DFT results

HSE06 gives MgGeS3 in P21/c, monoclinic a calculated bandgap of 3.56 eV.

r2SCAN predicts that La4PdAg3 in Pmm2, orthorhombic has a calculated bandgap of 0.00 eV.

HSE06 predicts that PdAuBi in I4mm, tetragonal has a calculated bandgap of 0.00 eV.

HSE06 predicts that LiLaPdSn in F-43m, cubic has a calculated bandgap of 0.37 eV.

r2SCAN predicts that MgZn4In in F-43m, cubic has a calculated bandgap of 0.00 eV.

r2SCAN+U predicts that Cs3VCl6·4H2O in Immm, orthorhombic has a calculated bandgap of 2.04 eV.

HSE06 predicts that C10H12F6NO2P in P-1, triclinic has a calculated bandgap of 2.98 eV.

HSE06 gives Pb4FeSb6S14 in P21/c a calculated bandgap of 1.83 eV.

HSE06 predicts that NaTl2MoF6 in Fm-3m, cubic has a calculated bandgap of 2.97 eV.

r2SCAN predicts that Pt2TiGa in I4/mmm, tetragonal has a calculated bandgap of 0.00 eV.

r2SCAN predicts that SrYMgIn in P4mm has a calculated bandgap of 0.00 eV.

r2SCAN predicts that Ba4Cu6F19 in I23, cubic has a calculated bandgap of 0.00 eV.

r2SCAN predicts that Ca3GaAlSn2 in Imm2, orthorhombic has a calculated bandgap of 0.00 eV.

HSE06 predicts that Ca2PaP3 in C2/m has a calculated bandgap of 1.47 eV.

HSE06 gives Zr13S24 in P-1, triclinic a calculated bandgap of 0.00 eV.

r2SCAN+rVV10 predicts that Ba6Sb2PS in P21/c, monoclinic has a calculated bandgap of 0.00 eV.